Calculated properties

* NaLaScNbO₆ in R3: MACE-MPA-0 (machine-learned potential) bulk modulus 86 GPa
* In₄P₂AsSb in I4̄: PET-OMAD-S (machine-learned potential) bulk modulus 53 GPa
* Ta₃VRh₄ in I4/mmm: PET-OMat-S (machine-learned potential) bulk modulus 221 GPa
* Sr3CaCl8 in Pm-3m: rVV10 bulk modulus 40 GPa
* Zn2NiSi in P63/mmc: MACE-MPA-0 (machine-learned potential) bulk modulus 132 GPa
* Cd2HgZnTe4 in Amm2: DFT (PBEsol) bulk modulus 43 GPa
* La₃YAl₄S₁₂ in Pm: DFT (PBEsol) bulk modulus 86 GPa
* Zr₄Si₃Ge₅ in Cm: DFT (PBEsol) bulk modulus 125 GPa